Simulation summary

At the r2SCAN+rVV10 level, the band of the Zn-C stretch of CH2 bonded to C and Zn (mixed with the bend of OH bonded to Hf and Si; one mode per cell) at the reacting site after the step Hf-O-H* + ZnEt2 → Hf-O-ZnEt* + C2H6 (earlier: HfCl4 binds at O-H and loses Cl as HCl, then H2O replaces the grafted group's Cl with OH, releasing HCl (three times)) on α-cristobalite SiO2(101) with 4.9 single silanols per nm² (1.6 nm² cell) (remark: such values missed their lab check in r2SCAN+rVV10; the product may have lower forms; less sure, as it couples to atoms that were held) shows a harmonic vibrational frequency of 534 1/cm. According to RPBE//rev-vdW-DF2, the reaction Ru(tmm)(CO)3* → Ru(CH2C(CH)CH2)(CO)3* + H* on Al-terminated RuAl(100) precovered with 14.9 Al per nm² (1.61 nm² cell, tmm: trimethylenemethane) (remark: the surface itself rearranges; an adsorbed state may be short-lived; the layer is metastable; a lower path, on which other bonds change too, may exist; the reactant is unbound in this method, so this means little) has an activation barrier relative to the adsorbed reactant of 0.77 eV. At the LAK with a full core hole on r2SCAN geometries level, an O atom (neighbours Ga at 1.95 Å (which has 4 O), In at 2.23 Å (6 O), In at 2.24 Å (5 O), In at 2.35 Å (6 O); 2.42 Å from the defect) at an O vacancy (charge 0; the missing O was bonded to 2 In and 1 Ga; nearest metals In at 1.9 Å, In at 2.1 Å, Ga at 2.2 Å, In at 3.6 Å and In at 3.6 Å) in a-InGaO (In:Ga = 2:1) (spectrum broadened by 1 eV, photon energies calibrated using the experimental ZnO peak) (remark: such values missed their lab check; a learned potential made the glass; it may ionize in a larger cell) shows an oxygen K-edge photoabsorption onset (defined by σ reaching 0.25 Mb) of 531.30 eV, an O K-edge absorption centroid position in the 528–548 eV window of 538.12 eV, an energy position of peak 1 of 2 in the O K-edge X-ray absorption near-edge structure of 533.4 eV and an O K-edge NEXAFS peak energy (2nd peak out of 2) of 539.0 eV. At the HISS level, fluorine interstitial (F_i) in amorphous In-Zn oxide with In:Zn = 1:5 (site where it relaxes to a fluoride ion in the -1 charge state, d(F–Zn) = 1.96, 2.04, 2.10 Å, EF = EC, μ_F = ½E(F2)) (remark: a learned potential made the glass; not checked against measurements; one site in one model) shows an E^f (q = -1) of -3.39 eV. At the r2SCAN with semicore states level, an O atom (bonded to 3 In at 2.05 to 2.17 Å) in a-InZnO (In:Zn = 2:1) (pristine, quenched model 4) (remark: such values missed their lab check; a learned potential made the glass) shows a ¹⁷O QCC (C_Q) of 5.11 MHz. At the r²SCAN level, Ge at the Si position (Ge(Si)) in niobium disilicide (No. 180) shows a Ge Bader charge of -0.50 e, a magnetic moment on the Ge atom of 0 μ_B, a relaxation volume of 2.3 Å³, a shortest Ge-Si interatomic distance of 2.60 angstrom and a shortest Ge-Nb interatomic distance of 2.63 angstrom. At the r2SCAN+rVV10 + transition-state theory with a kT/h prefactor level, an O vacancy near the SiO2/strained-Si0.75Ge0.25(001) interface, strain set by Si (0.9 Å into the Si0.75Ge0.25 from interface 1, total charge 0, reaction: Si-Si + HCl → Si-Cl + H-Si) (remark: one path at one site in one model; an end point may not be fully relaxed; more than one step, with one saddle converged; not checked against measurements) shows a decadic logarithm of the forward rate constant in 1/s, corrected for zero-point energy, at 125 °C of 7.6, a decadic logarithm of the forward rate constant in 1/s, corrected for zero-point energy, at 400 °C of 10.0, a log10 of the ZPE-corrected reverse rate constant in s⁻¹ at 125 °C of -6.8 and a log10 of the ZPE-corrected reverse rate constant in s⁻¹ at 400 °C of 1.5. According to RPBE on r2SCAN geometries, Nb in solid solution in zirconium(III) nitride (No. 225) (Δμi ≤ 0 and vacancy E_f ≥ 0 as the only bounds on the rich limits, no limits from other compounds) (remark: not checked against measurements) has an equilibrium activation energy for diffusion by the interstitial mechanism, relative to its most stable site (Zr-rich limit) of 9.85 eV and an equilibrium activation energy for diffusion by the interstitial mechanism, relative to its most stable site (N-rich limit) of 11.82 eV. According to RPBE//r2SCAN+rVV10, the reaction O-H* + VOCl3 → O-VOCl2* + HCl (first ligand exchange) on hydroxylated α-Al2O3(0001), with 15.3 bridging OH per nm² (1.37 nm² cell) (remark: r2SCAN+rVV10 missed its lab check on barriers; a higher saddle may lie on the way; the saddle covers only a later part of the step; the saddle covers only part of the step) has an energy barrier of the reverse surface reaction, from adsorbed products of 0.38 eV. According to HSE, the P–P complex (P(Ge)–P(Si)) in zinc blende SiGe (ordered alloy, q = +1, S = 1/2, approximately C_3v symmetry) has a total spin-up minus spin-down population of the Ge atoms of 0.20 electrons, a total spin-up minus spin-down population of the P atoms of 0.60 electrons and a total spin-up minus spin-down population of the Si atoms of 0.20 electrons. According to binary-encounter-Bethe (BEB) theory on G0W0 levels//ωB97X-D3(BJ), gaseous SnMe2(CF3) (name: dimethyl(trifluoromethyl)tin) (remark: not checked against measurements) has a total electron-impact ionization cross section at 10 eV of 0.211 Å², a total electron-impact ionization cross section at 12 eV of 0.712 Å², a total electron-impact ionization cross section at 15 eV of 1.74 Å², a total electron-impact ionization cross section at 20 eV of 4.76 Å², a total electron-impact ionization cross section at 30 eV of 9.58 Å² and a total electron-impact ionization cross section at 50 eV of 13.8 Å². At the ωB97M-V//ωB97X-D3(BJ) level, the gas-phase silylation Ir(acac)(CO)2 + Si2Cl6 → Ir(SiCl3)(CO)2 + SiCl3OC(CH3)(CHC(CH3)(O)) (acac: acetylacetonate) (remark: not checked against measurements; part of the path wasn't followed, so the barrier may be higher) shows an enthalpic barrier at 298 K from infinitely separated reactants along the singlet reaction path of 107.3 kJ/mol. According to HSE06 ΔSCF on r2SCAN geometries, an In atom (with a share of the trapped electrons; neighbours O at 2.26, 2.32, 2.33 and 2.51 Å; nearest metal Zn at 2.93 Å; 1.63 Å from the defect) at an O vacancy (charge 0; the missing O was bonded to 1 In, 1 Ga and 1 Zn; nearest metals Zn at 1.5 Å, In at 1.6 Å, Ga at 2.6 Å, Ga at 3.3 Å and In at 3.7 Å) in amorphous InGaZnO4 (cooled at 3 K/ps) (remark: not checked against measurements; a learned potential made the glass) has an indium 3d core-level binding energy minus its mean value in the film without defects of -0.38 eV. According to HSE, an O vacancy near the interface of orthorhombic Hf0.5Zr0.5O2(100) on amorphous Al2O3 (1.9 Å into the amorphous Al2O3 from interface 2, at a site bonded to 3 Al) (remark: one site in one model; a metastable level; not converged with the cell's size; a lower structure may be missing; this method missed its lab check; includes rebonding) has a vertical trap level above EV of orthorhombic Hf0.5Zr0.5O2 for charge +1 to +2 of 0.93 eV, a lattice relaxation energy following the vertical +1 → +2 transition of 3.74 eV and a ΔQ = (Σ mi ΔR_i²)^½ between charge states +2 and +1 of 16.5 amu^½ Å. At the unimolecular rate theory on r2SCAN-D4//PBE0-D3(BJ) level, gaseous BH2N(C(CH3)(NCH(CH3)2))(CH(CH3)2) (10 Pa in N2 diluent (100 Pa)) (remark: the same calculation in ωB97M-V missed its lab check on main-group rates; faster routes may be missing) shows a log10 of an upper bound on the summed rates of all one-step unimolecular decomposition channels in s⁻¹ at 400 °C of 0.0. According to HSE, an As atom (bonded to 1 Mg at 2.48 Å, 2 Ga at 2.48 to 2.54 Å and 1 As at 2.53 Å; bonded to the added Mg; 2.2 Å into the GaAs from the interface) at a Ga dangling bond (backed by two As and one O) with Mg in place of the Ga (charge +2; 0.2 Å into the amorphous Al2O3 from the interface) in a stack of Al2O3 on Ga-terminated GaAs(001) (remark: one small model of the interface; includes a wider rearrangement of the stack; atoms move off their sites; the defect has rebonded away from its first site) has a q_As (IAO, ground state) of -0.33 e. According to rev-vdW-DF2, a 6-layer WS2 slab with the stacking sequence AbA BcB CaC AbA BcB CaC (registry given bottom first, anions in caps) (remark: not checked against measurements; this method probably binds layers somewhat too strongly) has an interlayer binding energy Eb per interface of 22.58 meV Å⁻². At the HSE06 on r2SCAN geometries level, a Ga atom (neighbours O at 1.82, 1.82 and 1.89 Å; H at 1.58 Å; nearest metal Ga at 3.12 Å; 1.58 Å from the defect) at an O vacancy holding two H (charge +2; as one H on metal and a hydroxyl; the missing O was bonded to 3 Ga; nearest metals Ga at 1.8 Å, Ga at 2.0 Å, Ga at 2.2 Å, Ga at 3.1 Å and Zn at 3.6 Å) in a-GaZnO (Ga:Zn = 5:1) (remark: such values missed their lab check; a learned potential made the glass) shows a C_Q(⁷¹Ga) of 14.6 MHz and a quadrupolar asymmetry parameter ηQ of 0.31. According to ωB97M-V/SMD//B3LYP-D4, the aqueous cleavage of the Si-O bond of Si(OH)2F-OSi(OH)3 (a cluster model of SiO2) by HF (1 further explicit water, etchant at 1 mol/L, associative path) (remark: this method missed its lab check) has a Gibbs free energy of the reactant complex relative to the separated reactants at 25 °C of 20.6 kJ/mol, a Gibbs free energy difference ΔG at 25 °C of transition state 1 (Si-F formation accompanied by H transfer) with respect to the sum of the isolated reactants of 45.6 kJ/mol, a ΔG of the first intermediate (adduct) vs. separated reactants at 25 °C of 33.6 kJ/mol, a Gibbs free energy of the second intermediate (adduct) relative to the separated reactants at 25 °C of 18.4 kJ/mol, a Gibbs energy ΔG of transition state 3 (involving 2 hydrogen transfers) at 25 °C referenced to the reactants at infinite separation of 54.9 kJ/mol and a Gibbs free energy of the third intermediate (adduct) relative to the separated reactants at 25 °C of 32.5 kJ/mol. According to ωB97M-V/C-PCM//B3LYP-D4, the GeH2(GeH3)-GeH3 + F⁻ reaction in water (Ge-Ge cleavage, Ge cluster model) (2 extra explicit H2O, [etchant] = 1 M, direct route, no adduct) (remark: this method missed its lab check; the change with temperature is unreliable; ωB97M-V's barriers for Ge and SiGe are far above those from measured etch rates) has a log10 of the Eyring rate constant per bond (s⁻¹) at 80 °C and 1 M etchant of -8.5. At the r2SCAN-D4//rev-vdW-DF2 level, solid Zr(C15H39N4Si3)(Me) (C15H39N4Si3 has SMILES C[Si](C)(C)[N-]CCN(CC[N-][Si](C)(C)C)CC[N-][Si](C)(C)C) (molecular crystal, space group 61 (Pbca), unit cell of 8 formula units) (remark: the same calculation in rev-vdW-DF2 missed its lab check on differences between like compounds) shows an electronic sublimation energy (no vibrational corrections) of 106.2 kJ/mol, a subl. enthalpy (298 K, ΔE_static − 2RT approximation) of 101.3 kJ/mol and a DFT-D4 dispersion term in the electronic sublimation energy of 81.2 kJ/mol. According to B3LYP-D4/C-PCM, the wet-etch step in which HBr in water breaks the Mo-O bond of the MoO3 cluster model MoO2(OH)-OMoO2OH (microsolvated by 3 additional H2O, c(preassociated etchant) = 1 mol/L, entering ligand first adds to the metal center) (remark: this method missed its lab check; the vibrations don't confirm a saddle; the metal has fewer neighbors than in many solids, so may react far more easily than its film; the metal may hold too few waters; ωB97M-V's barriers on metals are below measured ones; forms with a further bridge, which can be much lower, were left out) has a free-energy increase ΔG at 25 °C between the two states identified by ωB97M-V as setting the barrier of 57.1 kJ/mol. At the r2SCAN+rVV10 level, a Cl atom (in Cl2Ga; bonded to Ga, and to Ta of the surface; one of 2 alike) of reacted GaCl3 (split into Cl2Ga (on Ta) and Cl (on Ta)) on clean (100) facet of the cubic polymorph of TaN (distorted structure) (adsorption density 0.65 nm⁻²) (remark: the thin slab distorts; the surface is metastable, as it has a lower form; other products may be lower) shows a chlorine–gallium bond length of 2.58 angstrom, a Cl–Ta(surf) bond length of 2.52 angstrom and a perpendicular height above the outermost heavy atom of the adsorbate-free substrate of 1.9 angstrom. At the PBEsol on r2SCAN+rVV10 geometries level, a shorted capacitor of wurtzite Al0.67Sc0.33N (0001) on Pt(111) and under W-ended WN(0001) (8 cation planes thick, ordered alloy with zigzag chains of the rarer cation, fcc Pt and NiAs-type WN strained to fit the film, abrupt single-domain model, polarized toward the top interface) (remark: the same calculation in HSE06 missed its lab check) shows a Φn (P pointing away from the interface) of 1.50 eV, an electron barrier Φe at the interface with positive bound polarization charge of 1.21 eV, a hole Schottky barrier height with polarization pointing away from the interface of 1.25 eV and a p-type SBH (polarization into the interface) of 1.54 eV. According to HSE, Sn on C's site next to a vacancy of C in C (Fd-3m) (charge +1, spin 1/2, about C2h symmetry, nucleus: C with 4 C at 1.54 to 1.56 Å, 4.49 Å from the atom with the most spin, mean of 4 alike) has a ¹³C isotropic hyperfine parameter a_iso of 3.60 MHz, a ¹³C anisotropic hyperfine parameter b (A∥ = a + 2b) of 0.69 MHz, a site spin magnetisation (Voronoi-cell integration) of 0.004 electrons, a site-projected net spin of s character (PAW sphere) of 0.001 electrons and an atomic p spin population ρp (PAW sphere) of 0.003 electrons. According to binary-encounter-Bethe (BEB) theory on G0W0 levels//ωB97X-D3(BJ), gaseous GaH(NH2) (name: amidohydridogallium) (remark: not checked against measurements) has a Maxwellian electron-impact ionization rate coefficient at Te = 2 eV of 4.1e-16 m³/s, a Maxwellian electron-impact ionization rate coefficient at Te = 3 eV of 2.5e-15 m³/s, a Maxwellian electron-impact ionization rate coefficient at Te = 5 eV of 1.2e-14 m³/s and a Maxwellian electron-impact ionization rate coefficient at Te = 10 eV of 5.4e-14 m³/s. According to r2SCAN on HSE06 geometries, the O–S complex (O(N)–S(N)) in aluminium nitride (charge +1, spin 1/2, about C1 symmetry, nucleus: Al with 4 N at 1.88 to 1.91 Å, 3.25 Å from the atom with the most spin) (remark: this charge is never the stable one; the isotropic part lacks core polarization) has a ²⁷Al isotropic hyperfine coupling constant of 30.9 MHz and a ²⁷Al anisotropic hyperfine constant b (A∥ = a + 2b) of 1.54 MHz. At the PBEsol (partly with r2SCAN force constants) + T-matrix and Boltzmann transport level, P on O's site in monoclinic HfO2 (P21/c) (threefold O site, charge +1, P relaxed off the site, like an interstitial beside a vacancy, no free-carrier scattering, 1e20 defects/cm³, averaged over directions) (remark: the same calculation in r2SCAN missed its lab check on dopants that give free carriers; the defect's scattering is probably a little low; the host's anharmonic force constants fit less well than usual) shows a lattice thermal conductivity κL at 300 K for a boundary mean free path of 20 nm of 4.41 W m-1 K-1, a lattice thermal conductivity κL at 300 K for a boundary mean free path of 100 nm of 6.42 W m-1 K-1 and a lattice thermal conductivity κL at 300 K for a boundary mean free path of 1000 nm of 8.76 W m-1 K-1. At the HSE level, Co on La's site in hexagonal La2O3 (P-3m1) (charge -1, spin 3/2, about C3v symmetry, nucleus: O with 5 La at 2.41 to 2.82 Å, 3.55 Å from the atom with the most spin, mean of 3 alike) shows an a_iso(¹⁷O) of -0.24 MHz, an axial component of the ¹⁷O hyperfine tensor, (A∥ − A_iso)/2 of -0.34 MHz, an oxygen-17 quadrupole coupling constant (QCC) of 1.44 MHz, an electric field gradient asymmetry parameter of 0.14, a site spin magnetisation (Voronoi-cell integration) of 0.002 electrons and an atomic p spin population ρp (PAW sphere) of 0.002 electrons. At the RPBE on r2SCAN geometries level, interstitial Ga diffusion in Ta5N6 (No. 193) (remark: not checked against measurements; may be a little too low, as the path may rely on the cell's periodic images) shows a barrier to migration parallel to the (001) plane of 3.41 eV, an upper bound on the migration barrier for three-dimensional diffusion of 5.62 eV and a solution energy at the highest saddle point, relative to bulk Ga of 6.86 eV. According to optB88-vdW//rev-vdW-DF2, the surface reaction Zn(C2H5)2_ads → Zn(C2H5)_ads + C2H5_ads on Ru(0001) with a Cl precoverage of 5.9 × 10¹⁴ atoms/cm² (1.02 nm² surface supercell) (remark: the same calculation in rev-vdW-DF2 missed its lab check on clean surfaces' barriers; no saddle was found on the path) has a top of the proposed energy profile, with the gas-phase reactant as the zero of energy of -1.15 eV. According to LAK ΔSCF on r2SCAN geometries, an O atom (neighbours In at 2.12 Å (which has 6 O), In at 2.18 Å (6 O), In at 2.27 Å (6 O), In at 2.45 Å (6 O)) in a-InZnO (In:Zn = 1:1) (pristine, quenched model 5) (remark: not checked against measurements; a learned potential made the glass) has an oxygen 1s core-level binding energy minus its mean value in the film without defects of 0.12 eV.